Calculated properties

Sr2YAgSe4 in P2/m, neutral Y vacancy, 32-atom cell by PBEsol → largest spin moment on one atom 0.092 μB
AlHgZnBaGe in C2 by r2SCAN → density of states within about 0.4 eV of the Fermi level 0.299 states/eV per atom, energy of mixing from BaZn2AlGe and BaHg2AlGe in the Imm2 structure -28.27 meV/atom
hexagonal YSi2 by HSE12+SOC → density of states within about 0.4 eV of the Fermi level 0.450 states/eV per atom
GeO in Imm2, two-dimensional (2D) nanosheet, 4 layers thick by rVV10 → calculated band gap 2.19 eV
MnCs2F5 in P4/mmm, manganese-site zinc, site fraction 1/4 by r2SCAN (remark: not the ground state) → net spin moment of the cell 11 μB, largest spin moment on one atom 3.292 μB
Hf3C2(11-20) surface in R-3m, film thickness 8.2 Å by HSE06 → calculated band gap 0.00 eV
Al2Au5 in P-1, aluminum-site zinc, site fraction 1/8 by HSE06 → density of states within about 0.4 eV of the Fermi level 0.242 states/eV per atom
RhW in P4/mmm by MS-PBEl → density of states within about 0.2 eV of the Fermi level 0.468 states/eV per atom, mean Fermi velocity 7.440 10⁵ m/s